Calculated properties

Compound & Symmetry & System & Functional & Remark & Result \\
\hline
4H-carborundum & - & C–Sc complex (C$_{Si}$–Sc$_{Si}$), 4H polytype, charge 0, Cs symmetry, local vibrational mode: the highest of 4, mainly a stretch of C-C & PBEsol at r2SCAN's lattice & - & harmonic vibrational frequency 1240 cm-1 \\
tetragonal P42/nmc Hf$_{0.5}$Zr$_{0.5}$O$_{2}$ with Ti substituting 6.25% of the cations & - & stress-free, Hf$_{15}$Zr$_{15}$Ti$_{2}$O$_{64}$ SQS supercell, one configuration & DFT-LDA & not checked against measurements; the cell is held, and may deform if free & mean optical dielectric constant 5.50 \\
bare RuAl(110) & - & surface Al atom (bonded to 6 Ru and 4 Al, and to Al of the adsorbate; 0.1 Å below the adsorbate-free surface's top heavy atom) beside intact adsorbed AlMe2Cl, coverage 1.00 per nm² & r2SCAN+rVV10 & at best metastable, as a reacted form is lower & shortest Al-Ru bond distance 2.50 Å; longest Al-Ru bond distance 2.62 Å; Al-Al bond length (min) 2.84 Å; longest Al–Al bond length 2.99 Å; d(Al_surf–Al_ads) 2.70 Å \\
Cl atom elimination from SiCl$_{3}$Br upon gas-phase electron capture to leave the SiCl$_{2}$Br⁻ anion & - & - & ωB97M-V//ωB97X-D3(BJ) & not checked against measurements & minimum energy thermochemically required for the reaction at 0 K 1.58 eV \\
indium gallium zinc oxide & P2/m & vanadium at the Ga position, Ga and Zn ordered in rows, charge +1, spin 1/2, about Cs symmetry, nucleus: O with 1 V at 1.71 Å and 2 Zn at 2.05 Å, 1.71 Å from the atom with the most spin & HSE06 hybrid DFT & - & isotropic ¹⁷O hyperfine constant A$_{iso}$ 8.05 MHz; ¹⁷O anisotropic HFCC A$_{aniso}$ (A∥ = A$_{iso}$ + 2A_aniso) 1.73 MHz; ¹⁷O nuclear quadrupole coupling e²Qq/h 2.20 MHz; asymmetry parameter η 0.07; Voronoi spin population of the atom -0.047 electrons; s-orbital spin population in the atom's PAW sphere -0.001 electrons \\
decomposition of surface-bound N$_{2}$H$_{4}$ to surface-bound NH$_{2}$NH and H on Ru(0001) with 5.9 coadsorbed NH per nm² & - & simulation cell of 1.02 nm² in the surface plane & optB88-vdW//rev-vdW-DF2 & not checked against measurements & ΔE$_{r}$ (each adsorbed species calculated separately) -0.51 eV \\
reaction Ti(cyclo[CCHCHCHCH])(CH3)2(Cp)* → Ti(CH3)2(Cp)* + cyclo[CCHCHCHCH]* on N/Ti-terminated TiN(100) & - & - & harmonic transition-state theory on rev-vdW-DF2 & this method missed its lab check on barriers; only an estimate, as no saddle converged & log₁₀ of the forward rate constant k$_{f}$ (s⁻¹) at 200 °C 7.1; log₁₀ of the forward rate constant k$_{f}$ (s⁻¹) at 300 °C 8.3; log₁₀ of the forward rate constant k$_{f}$ (s⁻¹) at 400 °C 9.1 \\
bare Co(0001) & - & surface Co atom (bonded to 9 Co, and to 2 F of the adsorbate; 0.1 Å above the adsorbate-free surface's top heavy atom) beside reacted ClF3 (split into Cl (on Co) and 3 × F (on Co)), coverage 1.19 per nm² & RPBE ΔSCF on r2SCAN+rVV10 geometries & its lab check passed, but had no case like this; other products may be lower; about the mean of a spin-split line & cobalt 2p3/2 core-electron binding energy shift (ΔCEBE) from the same level in the substrate -0.14 eV \\
a-Al$_{2}$O$_{3}$ slab with 7.2 surface OH per nm² & - & reaction Mo(CO)6 → Mo(CO)5* + CO at a full inhibitor layer of acetylacetone (enol) (bound by Hacac + OH* → C5H7O2* + H2O; 3.6 per nm²), lateral cell area: 1.11 nm² & ωB97M-V//r2SCAN+rVV10 & not checked against measurements; a surface atom is drawn up, over an unknown barrier; an unconfirmed saddle; one patch of a glass that a learned potential made; the slab has a lower form & transition-state energy referenced to the reactants at infinite separation 1.39 eV; activation barrier relative to the adsorbed state 1.92 eV \\
Zn/W co-substituted rutile TiO$_{2}$ (1 Zn and 1 W per 8 f.u., each replacing one Ti) & - & most stable of the configurations tested, unstressed P1 structure, axes as in ideal rutile with a ≤ b & DFT (PBEsol) & not checked against measurements; functionals give different space groups; undoped rutile TiO2 comes out much too soft; includes local shifts around the defects & mean Ti polar displacement along the a axis 0.003 Å; polar displacement parallel to b averaged over titanium sites 0.001 Å; average Ti polar off-centering along c 0.061 Å \\
TaN & P-6m2 & WC-type structure, under a constant hydrostatic tension of 2 GPa, in tension along [0001], other stresses relaxed, stress and strain counted from the hydrostatic state & r2SCAN meta-GGA & - & frequency of the softest non-translational phonon mode in a small supercell under 10% tensile strain (negative values denote imaginary modes) 2.60 THz; frequency of the softest non-translational phonon mode in a small supercell under 15% tensile strain (negative values denote imaginary modes) -0.52 THz \\
V$_{3}$B$_{2}$ & P4/mbm & - & LAK & not checked against measurements & S$_{F}$, summed over both spins 21.6 Å⁻²; Fermi velocity averaged over the Fermi surface 4.76 ×10⁵ m/s; Fermi-level DOS per atom 0.297 states/(eV atom) \\
clean Cu(111) surface & - & reaction [C6H5S]* + HfCp(NMe2)3 → NMe2* + [C6H5S]Hf(C5H5)(NMe2)2 (HfCp(NMe2)3 = (cyclopentadienyl)tris(dimethylamido)hafnium) at a full inhibitor layer of benzenethiol (bound by PhSH → C6H5S* + ½ H2; 5.4 per nm²), less one molecule per cell,, lateral cell area: 1.48 nm² & optB88-vdW//r2SCAN+rVV10 & not checked against measurements; a surface atom is drawn up, over an unknown barrier & reaction energy to the adsorbed products, relative to the separated reactants 1.00 eV \\
bare NiSi(010), in the setting Pnma, whose b is the shortest axis & - & tricarbonyl(trimethylenemethane)ruthenium adsorbed on a full inhibitor layer of aniline (bound by aniline → C6H6N* + H*; 2.7 per nm²), 1.13 nm² cell & r2SCAN+rVV10 & the slab has a lower form & shortest intermolecular H···H contact (molecule to inhibitor) 2.13 Å; z-position of the precursor Ru relative to the top heavy atom of the undisturbed layer 0.4 Å; net Bader charge of the adsorbed molecule -0.08 e \\
a-C:H network whose H atomic fraction is 36% (represented by C$_{96}$H$_{54}$) & - & one H2O molecule, most stable site in a single supercell, center 2.55 Å from the nearest unperturbed host atom, shortest guest–host distance d(H–H) = 2.18 Å & rev-vdW-DF2 on r2SCAN+rVV10 geometries & not checked against measurements; the glass is a bond-switching model; for the intact gas, which may also react with the glass & dissolution energy (referenced to the free gas, negative if favorable) -0.51 eV \\
amorphous In-Ga-Zn oxide (In:Ga:Zn = 2:1:1) & - & Ga atom (with a share of the trapped electrons; neighbours O at 1.85, 1.87 and 1.90 Å; nearest metal In at 2.80 Å; 1.52 Å from the defect) at an O vacancy holding one H (charge -1; as H on metal; the missing O was bonded to 2 In and 1 Ga; nearest metals Ga at 1.5 Å, In at 1.7 Å, In at 2.3 Å, Ga at 3.8 Å and In at 3.9 Å) & HSE06 ΔSCF on r2SCAN geometries & not checked against measurements; a learned potential made the glass; metals trap two of the electrons, and in HSE06 such forms are almost never as stable as charge +1; without the cell's charged background, about 0.2 eV higher per unit of positive charge & Ga 2p core-level binding energy shift relative to the Ga average in the defect-free film -0.29 eV \\